Simulation summary

| Crystal | Space group | Case | Theory | Remark | Result |
|---|---|---|---|---|---|
| EuBrI | Pnma, #62 | - | r2SCAN+SOC | doubtful | largest atomic spin magnetic moment 6.597 μB; magnitude of the largest atomic orbital magnetic moment 0.043 μB |
| PtFeCr2Zr8 | No. 21 | - | r2SCAN | doubtful | largest atomic spin magnetic moment 2.557 μB |
| double perovskite PtNiLa$_{2}$O$_{6}$ | - | (010) surface, thickness t = 11.3 Å | r2SCAN+rVV10 | - | largest atomic spin magnetic moment 1.463 μB |
| 2H-molybdenum ditelluride | P6$_{3}$/mmc, #194 | Al$_{\mathrm{Mo}}$ defect, 1/8 substitution | rVV10 | - | largest atomic spin magnetic moment 0.239 μB |